Computed values

With r2SCAN-L, we obtain for Se substituting for P (next to 6 Ti) in HfTi3As2P2 in P3m1 (1 in 8) a DOS near EF (about ±0.4 eV) of 0.417 states/eV per atom.

Calculations on the (11-20) surface of Sc2TeSe in R-3m (13.8 Å film) with r2SCAN+D3(BJ) (remark: doubtful: it includes the strain energy of another functional's geometry) yield a surface energy σ of 1.03 J/m^2.

With GGA-PBEsol, we obtain for the lithium antimonide Li2Sb in P31c, no. 159 a calculated occupied-unoccupied gap of 0.000 eV.

Calculations on the (110) surface of Ru4RhPt3 in P4mm (7.6 Å film) with LDA yield a DOS near EF (about ±0.2 eV) of 1.388 states/eV per atom.

With r2SCAN+rVV10, we obtain for a substitutional tantalum impurity at the titanium site in β-Al2TiO5 in Cmcm, no. 63 (1 out of 6) a total spin moment per cell of 1 μ_B and a largest on-site spin moment of 0.170 μ_B.

Calculations on the iron palladium aluminum boride Fe2PdAl2B2 in Cmmm, no. 65 with HSE yield a calculated Eg of 0.00 eV.

With r²SCAN, we obtain for the intermetallic MoCoNi2(100) surface in I4/mmm, no. 139 (film thickness 5.2 Å) a mean nearest-neighbour (NN) spacing of 2.468 angstrom, a geometric slab thickness excluding atomic radii of 3.758 angstrom and a shortest interatomic distance of 2.424 angstrom.

Calculations on YFe4As2 in P42/mnm with GGA-PBEsol yield an a of 7.145 angstrom, a cell length c of 3.659 angstrom, a crystal density of 8.216 g cm⁻³, a mean nearest-neighbour (NN) spacing of 2.413 angstrom and a shortest interatomic distance of 2.345 angstrom.